NdCuS2(001)/Li2Te(110) by r²SCAN+rVV10 -> ideal work of separation (W_sep) 0.64 J/m², d_min (film–substrate) 2.40 Å, interface dipole Δ 0.68 eV
P63/mmc La(0001) on F-43m BAs(110) by r²SCAN+rVV10 (remark: this method failed a lab check: work of separation) -> ideal work of separation (W_sep) 2.34 J/m²
Mg2Ge(110)/NbRuSb(110) by r²SCAN+rVV10 -> ideal work of separation (W_sep) 2.53 J/m², d_min (film–substrate) 2.67 Å, interface dipole Δ -0.34 eV
Pt2Ge3(100)/tetragonal HfO2(101) by r²SCAN+rVV10 (remark: this method failed a lab check: work of separation) -> ideal work of separation (W_sep) 1.00 J/m²
NbAu2(10-10)/GdAlO3(110) by r²SCAN+rVV10 (remark: this method failed a lab check: work of separation) -> ideal work of separation (W_sep) 2.64 J/m²
Nb(110)/tetragonal GeO2(100) by r²SCAN+rVV10 (remark: this method failed a lab check: work of separation) -> ideal work of separation (W_sep) 3.81 J/m²
CuInS2(101)/ZnGeP2(101), lattice match 2 by r²SCAN+rVV10 -> ideal work of adhesion 1.19 J/m², closest approach of atoms across the junction 2.18 Å, interface dipole Δ 0.22 eV
tetragonal PbTiO3(100)/GeS(100) by r²SCAN+rVV10 -> ideal work of separation (W_sep) 0.47 J/m², d_min (film–substrate) 2.83 Å, interface dipole Δ 0.08 eV
R-3c Al2O3(01-12) on P41212 TeO2(100) by r²SCAN+rVV10 -> ideal work of separation (W_sep) 0.76 J/m², d_min (film–substrate) 1.87 Å, interface dipole Δ 0.62 eV
Fd-3m Ge(100) on Amm2 BaTiO3(100) by r²SCAN+rVV10 -> ideal work of separation (W_sep) 1.58 J/m², d_min (film–substrate) 1.97 Å, interface dipole Δ 0.37 eV
P4mm PbTiO3(100) on P63/mmc MoSe2(0001) by r²SCAN+rVV10 -> ideal work of separation (W_sep) 0.51 J/m², d_min (film–substrate) 2.95 Å, interface dipole Δ 0.18 eV
I4/mcm Ni2B(110) on Pnma Cr3C2(001) by r²SCAN+rVV10 -> ideal work of separation (W_sep) 4.44 J/m², d_min (film–substrate) 1.61 Å, contact potential difference Φ(Ni2B) − Φ(Cr3C2) 0.27 eV